First-principles data

With MEAM (force field), we obtain for Pt7Cu4 in P-1 (remark: without LO-TO splitting) a highest-frequency Γ mode without LO–TO splitting of 189 cm-1. Calculations on Ti2Ru5Al3 in P2/m with PET-OMat-S (machine-learned potential) (remark: without LO-TO splitting) yield a highest-frequency Γ mode without LO–TO splitting of 338 cm-1. Calculations on NaRuBi2O6 in P21/c, No. 14 with SevenNet-l3i5 (machine-learned potential) (remark: not the ground state; without LO-TO splitting) yield a highest-frequency Γ mode without LO–TO splitting of 554 cm-1. Calculations on Mn3B2 in P4/mbm with PET-OMat-S (machine-learned potential) (remark: without LO-TO splitting) yield a highest-frequency Γ mode without LO–TO splitting of 716 cm-1. Calculations on CuCoS2 in R-3m, No. 166 with PBEsol (remark: without LO-TO splitting) yield a highest-frequency Γ mode without LO–TO splitting of 442 cm-1. With optB88-vdW, we obtain for Ag2CrBr6 in R-3, No. 148 (remark: without LO-TO splitting) a highest-frequency Γ mode without LO–TO splitting of 238 cm-1. Calculations on Hf8C2N3 in C2/m, No. 12 with PBEsol (remark: without LO-TO splitting) yield a highest-frequency Γ mode without LO–TO splitting of 677 cm-1. With PBEsol, we obtain for Al2SiSe in I-42d, No. 122 (remark: without LO-TO splitting) a highest-frequency Γ mode without LO–TO splitting of 466 cm-1. With PBEsol, we obtain for Co4Pt4Ni in I4/mmm, No. 139 (remark: without LO-TO splitting) a highest-frequency Γ mode without LO–TO splitting of 245 cm-1. Calculations on RhCo8 in I4/mmm, No. 139 with r2SCAN (remark: without LO-TO splitting) yield a highest-frequency Γ mode without LO–TO splitting of 275 cm-1. With MACE-MPA-0 (machine-learned potential), we obtain for TiMnRuSn in F-43m, No. 216 (remark: without LO-TO splitting) a highest-frequency Γ mode without LO–TO splitting of 245 cm-1. Calculations on Pb2CdI6 in P-31m with PET-OMAD-S+D3(BJ) (machine-learned potential) (remark: without LO-TO splitting) yield a highest-frequency Γ mode without LO–TO splitting of 123 cm-1. With PET-OMat-S (machine-learned potential), we obtain for La4CoTe2 in I4/mmm, No. 139 (remark: without LO-TO splitting) a highest-frequency Γ mode without LO–TO splitting of 151 cm-1. Calculations on Nb3Ir4Zn in P4/mmm, No. 123 with PET-OMat-S (machine-learned potential) (remark: without LO-TO splitting) yield a highest-frequency Γ mode without LO–TO splitting of 224 cm-1. Calculations on Fe4CoPdNi2 in I4mm, No. 107 with PBEsol (remark: without LO-TO splitting) yield a highest-frequency Γ mode without LO–TO splitting of 297 cm-1. Calculations on Ta8Sn in I4/mmm with PBEsol (remark: without LO-TO splitting) yield a highest-frequency Γ mode without LO–TO splitting of 178 cm-1. With PBEsol, we obtain for IrRh4Al5 in P4/mmm, No. 123 (remark: without LO-TO splitting) a highest-frequency Γ mode without LO–TO splitting of 419 cm-1. Calculations on TaMo5 in P-3m1, No. 164 with PET-MAD-S 1.6 (machine-learned potential) (remark: without LO-TO splitting) yield a highest-frequency Γ mode without LO–TO splitting of 200 cm-1. Calculations on Mg2Pd3Zn in P4/mmm, No. 123 with PBEsol (remark: without LO-TO splitting) yield a highest-frequency Γ mode without LO–TO splitting of 297 cm-1. With optB88-vdW, we obtain for AuSnAs in C2, No. 5 (remark: without LO-TO splitting) a highest-frequency Γ mode without LO–TO splitting of 220 cm-1. Calculations on Co3In2O8 in C2/m, No. 12 with PBEsol (remark: without LO-TO splitting) yield a highest-frequency Γ mode without LO–TO splitting of 675 cm-1. Calculations on FeCoSi in P-62m, No. 189 with r2SCAN (remark: without LO-TO splitting) yield a highest-frequency Γ mode without LO–TO splitting of 493 cm-1. With rVV10, we obtain for PdV2Te6 in C2/m, No. 12 (remark: without LO-TO splitting) a highest-frequency Γ mode without LO–TO splitting of 264 cm-1. Calculations on Ca2Ir2InSn3 in Cm, No. 8 with PET-OMat-S (machine-learned potential) (remark: without LO-TO splitting) yield a highest-frequency Γ mode without LO–TO splitting of 186 cm-1. Calculations on GaGeSe in R-3m, No. 166 with rVV10 (remark: without LO-TO splitting) yield a highest-frequency Γ mode without LO–TO splitting of 285 cm-1. With PBEsol, we obtain for LaRhP in P63/mmc, No. 194 (remark: without LO-TO splitting) a highest-frequency Γ mode without LO–TO splitting of 322 cm-1. Calculations on Y2RhGa3 in P63/mmc, No. 194 with PBEsol (remark: without LO-TO splitting) yield a highest-frequency Γ mode without LO–TO splitting of 253 cm-1. With PBEsol, we obtain for CdZnGe2O6 in C2/c, No. 15 (remark: without LO-TO splitting) a highest-frequency Γ mode without LO–TO splitting of 836 cm-1. With PBEsol, we obtain for CaRuIrSi2 in I-4m2, No. 119 (remark: without LO-TO splitting) a highest-frequency Γ mode without LO–TO splitting of 410 cm-1. With PET-OMAD-S (machine-learned potential), we obtain for LaBiTe in Pnma (remark: without LO-TO splitting) a highest-frequency Γ mode without LO–TO splitting of 131 cm-1. With MACE-MPA-0 (machine-learned potential), we obtain for Ti3NbFe2 in P4/mmm (remark: without LO-TO splitting) a highest-frequency Γ mode without LO–TO splitting of 324 cm-1. With PBEsol, we obtain for FePtNi2 in I4/mmm, No. 139 (remark: without LO-TO splitting) a highest-frequency Γ mode without LO–TO splitting of 242 cm-1.